DFT results

MgSe<sub>2</sub>(110) deposited on CoSb<sub>3</sub>(110)
functional: r2SCAN+rVV10
shortest distance across the interface: 2.33 Å

IrO<sub>2</sub>(110) deposited on K<sub>2</sub>PdCl<sub>4</sub>(001)
functional: r2SCAN+rVV10
shortest distance across the interface: 2.67 Å
interface dipole: 1.84 eV

Ta<sub>2</sub>AlC(0001) deposited on BaSnO<sub>3</sub>(110)
functional: r2SCAN+rVV10
shortest distance across the interface: 1.97 Å
interface dipole: 0.84 eV

YPt<sub>2</sub>(111) deposited on Sb<sub>2</sub>TeSe<sub>2</sub>(0001)
functional: r2SCAN+rVV10
shortest distance across the interface: 2.56 Å

MnPd(101) deposited on Mg<sub>2</sub>V<sub>2</sub>O<sub>7</sub>(001)
functional: r2SCAN+rVV10
shortest distance across the interface: 1.95 Å
interface dipole: 0.24 eV

RuAl(110) deposited on La<sub>2</sub>O<sub>2</sub>Te(103)
functional: r2SCAN+rVV10
shortest distance across the interface: 1.89 Å
interface dipole: 1.72 eV

TbMg(110) deposited on GdScO<sub>3</sub>(100)
functional: r2SCAN+rVV10
shortest distance across the interface: 2.17 Å
interface dipole: 1.19 eV

Nb<sub>4</sub>AlC<sub>3</sub>(0001) deposited on rhombohedral MoS<sub>2</sub>(0001)
functional: r2SCAN+rVV10
shortest distance across the interface: 2.55 Å
interface dipole: -0.27 eV

Hf<sub>2</sub>Te(001) deposited on cubic ZrO<sub>2</sub>(110)
functional: r2SCAN+rVV10
shortest distance across the interface: 1.98 Å
interface dipole: 1.69 eV

Pm-3m ZrRu(110) on P-3m1 ZrSe2(0001)
functional: r2SCAN+rVV10
shortest distance across the interface: 2.46 Å
interface dipole: -1.01 eV

NiB(110) deposited on KHoS<sub>2</sub>(10-14)
functional: r2SCAN+rVV10
shortest distance across the interface: 2.26 Å
interface dipole: 1.32 eV

NiMnSb(100) deposited on AgSbF<sub>6</sub>(100)
functional: r2SCAN+rVV10
shortest distance across the interface: 2.04 Å
interface dipole: -1.19 eV